Computed values

YIrGe (Pnma) / DFT (r2SCAN) / bare plasma frequency ωpl: 2.66 eV / Fermi-surface rms average of vF: 4.02 ×10⁵ m/s / electrical resistivity times electron MFP: 29.8 ×10⁻¹⁶ Ω m² / lowest plasma frequency ωp: 2.11 eV / maximum plasma energy ħω_p: 2.92 eV / resistivity–mean free path product along the best axis: 23.2 ×10⁻¹⁶ Ω m²
NbVPd4 (C2/m) / DFT (r2SCAN) / bare plasma frequency ωpl: 3.02 eV / Fermi-surface rms average of vF: 3.30 ×10⁵ m/s / electrical resistivity times electron MFP: 19.7 ×10⁻¹⁶ Ω m² / lowest plasma frequency ωp: 2.58 eV / maximum plasma energy ħω_p: 3.40 eV / resistivity–mean free path product along the best axis: 15.4 ×10⁻¹⁶ Ω m²
ScTaPt6 (P4/mmm) / DFT (r2SCAN) / bare plasma frequency ωpl: 2.11 eV / Fermi-surface rms average of vF: 5.24 ×10⁵ m/s / electrical resistivity times electron MFP: 67.7 ×10⁻¹⁶ Ω m² / lowest plasma frequency ωp: 2.09 eV / maximum plasma energy ħω_p: 2.12 eV / resistivity–mean free path product along the best axis: 67.7 ×10⁻¹⁶ Ω m²
Ca2Pt3Si (P63/mmc) / DFT (r2SCAN) / bare plasma frequency ωpl: 3.59 eV / Fermi-surface rms average of vF: 4.20 ×10⁵ m/s / electrical resistivity times electron MFP: 18.2 ×10⁻¹⁶ Ω m² / lowest plasma frequency ωp: 2.48 eV / maximum plasma energy ħω_p: 5.14 eV / resistivity–mean free path product along the best axis: 9.04 ×10⁻¹⁶ Ω m²
HfRuSi2 (Immm) / DFT (r2SCAN) / bare plasma frequency ωpl: 2.26 eV / Fermi-surface rms average of vF: 3.08 ×10⁵ m/s / electrical resistivity times electron MFP: 32.8 ×10⁻¹⁶ Ω m² / lowest plasma frequency ωp: 1.73 eV / maximum plasma energy ħω_p: 3.04 eV / resistivity–mean free path product along the best axis: 19.5 ×10⁻¹⁶ Ω m²
Y2AgZn3 (Fmmm) / DFT (r2SCAN) / bare plasma frequency ωpl: 4.51 eV / Fermi-surface rms average of vF: 4.93 ×10⁵ m/s / electrical resistivity times electron MFP: 13.2 ×10⁻¹⁶ Ω m² / lowest plasma frequency ωp: 4.01 eV / maximum plasma energy ħω_p: 5.13 eV / resistivity–mean free path product along the best axis: 9.48 ×10⁻¹⁶ Ω m²
TiVMn2As4 (P2/m) / DFT (r2SCAN) / bare plasma frequency ωpl: 3.28 eV / Fermi-surface rms average of vF: 3.90 ×10⁵ m/s / electrical resistivity times electron MFP: 19.4 ×10⁻¹⁶ Ω m² / lowest plasma frequency ωp: 2.90 eV / maximum plasma energy ħω_p: 3.58 eV / resistivity–mean free path product along the best axis: 16.3 ×10⁻¹⁶ Ω m²
Ca2PtAl4Ge2 (I4/mmm) / DFT (r2SCAN) / bare plasma frequency ωpl: 1.54 eV / Fermi-surface rms average of vF: 2.99 ×10⁵ m/s / electrical resistivity times electron MFP: 81.1 ×10⁻¹⁶ Ω m² / lowest plasma frequency ωp: 1.02 eV / maximum plasma energy ħω_p: 1.75 eV / resistivity–mean free path product along the best axis: 67.2 ×10⁻¹⁶ Ω m²
BaBi5 (Cmmm) / r2SCAN+rVV10 / bare plasma frequency ωpl: 4.88 eV / Fermi-surface rms average of vF: 7.66 ×10⁵ m/s / electrical resistivity times electron MFP: 17.0 ×10⁻¹⁶ Ω m² / lowest plasma frequency ωp: 4.11 eV / maximum plasma energy ħω_p: 5.47 eV / resistivity–mean free path product along the best axis: 14.0 ×10⁻¹⁶ Ω m²
Ba2Ca2Au3 (C2/m) / DFT (r2SCAN) / bare plasma frequency ωpl: 2.04 eV / Fermi-surface rms average of vF: 3.05 ×10⁵ m/s / electrical resistivity times electron MFP: 39.2 ×10⁻¹⁶ Ω m² / lowest plasma frequency ωp: 1.87 eV / maximum plasma energy ħω_p: 2.24 eV / resistivity–mean free path product along the best axis: 33.8 ×10⁻¹⁶ Ω m²
Pd5Al2Ge (Pbam) / DFT (r2SCAN) / bare plasma frequency ωpl: 4.38 eV / Fermi-surface rms average of vF: 5.39 ×10⁵ m/s / electrical resistivity times electron MFP: 14.6 ×10⁻¹⁶ Ω m² / lowest plasma frequency ωp: 3.89 eV / maximum plasma energy ħω_p: 5.08 eV / resistivity–mean free path product along the best axis: 11.3 ×10⁻¹⁶ Ω m²
Ti9O2N4 (P-3c1) / DFT (r2SCAN) / bare plasma frequency ωpl: 2.70 eV / Fermi-surface rms average of vF: 2.73 ×10⁵ m/s / electrical resistivity times electron MFP: 19.5 ×10⁻¹⁶ Ω m² / lowest plasma frequency ωp: 2.61 eV / maximum plasma energy ħω_p: 2.87 eV / resistivity–mean free path product along the best axis: 17.0 ×10⁻¹⁶ Ω m²